Computed values

| Formula | Symmetry | Case | Theory | Remark | Result |
|---|---|---|---|---|---|
| ZrPd$_{5}$Ag$_{2}$ | I4/mmm, no. 139 | neutral interstitial hydrogen (H$_{\mathrm{i}}$), vs. pure elements, 32 atoms/cell | HSE06 hybrid DFT | doubtful: it includes the strain energy of another functional's geometry | defect formation energy 0.01 eV |
| In8P4As3Sb | P3m1 | Se substituting for As (site 3 of 3), 1 in 9 | mBEEF | doubtful: it includes the strain energy of another functional's geometry | substitution energy 0.36 eV |
| Sc2ZnN | Cmcm | (001) surface, 4.4 Å film | optB88-vdW | - | work function 2.66 eV |
| α-CuGaO$_{2}$ | - | ruthenium-for-gallium substitution (Ru$_{\mathrm{Ga}}$), 25% Ru substitution | HSE06 hybrid DFT | - | lattice constant a 3.028 Å; lattice constant c 17.08 Å; mean distance from the doped site to its 6 nearest neighbours 2.052 Å; change in volume per atom 2.399 % |
| HfTi3C3N | R3m | Pb substituting for Ti (site 2 of 3), 16.7% Pb | DFT-LDA | - | density of states within about 0.4 eV of the Fermi level 0.282 states/eV per atom |
| TiTa3V8 | P3m1 | - | r2SCAN meta-GGA | - | lattice constant a 5.055 Å; lattice constant c 8.044 Å |
| Ba5Pb3O8 | I4mm | - | SevenNet-0+D3(BJ) (machine-learned potential) | - | highest zone-centre vibration of the computed cell 407.3 cm⁻¹ |
| BaRuP | P4/nmm | (100) surface, 4.0 Å film | DFT-LDA | doubtful | density of states within about 0.2 eV of the Fermi level 1.136 states/eV per atom |
| Ni$_{6}$Zn$_{2}$Ge | P$\bar{6}$2m, no. 189 | neutral nickel vacancy defect (Vac$_{\mathrm{Ni}}$) (13-fold site), vs. pure elements, 27 atoms/cell | r2SCAN+rVV10 | doubtful: it includes the strain energy of another functional's geometry | defect formation energy 1.26 eV |
| rock-salt SnSe | - | zinc-for-tin substitution (Zn$_{\mathrm{Sn}}$), 1 out of 16 | DFT (PBEsol) | - | substitution energy 0.39 eV |
| Ti5Ge2Si | Fmmm | neutral Si-on-Ge antisite, 32-atom cell | HSE03 | - | density of states within about 0.4 eV of the Fermi level 0.856 states/eV per atom |
| MnTe | I-4m2 | - | PBEsol+DMFT | - | largest lasting moment of a d shell in the paramagnet 4.750 μB; largest instantaneous moment of a d shell 4.776 μB |
| InGa$_{4}$Al | C2/m, no. 12 | - | PET-OMat-S (machine-learned potential) | - | volume 20.7 Å³ per atom |
| Ca$_{2}$Au$_{2}$AsSb | P3m1, no. 156 | (11$\bar{2}$0) slab, thickness t = 6.8 Å | HSE06 hybrid DFT | - | electron affinity 3.12 eV |
| Ca3VN3 | Cmcm | (001) surface, 5.0 Å film | DFT-LDA | - | ionization potential 2.57 eV |
| CaZnIn$_{4}$ | Cmcm, no. 63 | (110) slab, thickness t = 4.3 Å | HSE06 hybrid DFT | - | theoretical band gap 0.00 eV |
| D019 WCo3 | P63/mmc | Zn substituting for W, 25% Zn | PBEsol+SOC | - | density of states within about 0.4 eV of the Fermi level 1.161 states/eV per atom; net spin moment of the cell 7.336 μB; largest spin moment on one atom 0.912 μB; largest orbital moment on one atom, in size 0.061 μB |
| Ti$_{4}$AlSb | C2/m, no. 12 | (110) slab, thickness t = 6.8 Å | HSE06 hybrid DFT | doubtful: it includes the strain energy of another functional's geometry | surface energy 2.03 J/m² |
| Mn5Co | P-62m | (10-10) surface, 11.1 Å film | PBEsol+DMFT | - | largest lasting moment of a d shell in the paramagnet 3.474 μB; largest instantaneous moment of a d shell 3.642 μB |
| LaPdMnGe$_{2}$ | I$\bar{4}$m2, no. 119 | neutral palladium vacancy defect (Vac$_{\mathrm{Pd}}$), supercell of 25 atoms | BEEF-vdW | - | density of states within about 0.4 eV of the Fermi level 0.541 states/eV per atom; spin polarisation near the Fermi level -1.02 %; net spin moment of the cell 18.99 μB; largest spin moment on one atom 3.588 μB |
| AuAsTe$_{4}$ | C2/m, no. 12 | (010) slab, thickness t = 4.2 Å | r2SCAN meta-GGA | - | theoretical band gap 0.00 eV |
| LaPdGa | P31m | - | SG4 | - | density of states within about 0.4 eV of the Fermi level 0.627 states/eV per atom |
| Pb8Se3Te5 | P2/m | neutral Se interstitial, 32-atom cell | HSE06 hybrid DFT | - | theoretical widest gap near the Fermi level 0.827 eV; theoretical gap between filled and empty levels 0.827 eV |
| CdZnO$_{2}$ | P2, no. 3 | - | DFT-LDA | - | theoretical gap between filled and empty levels 0.044 eV |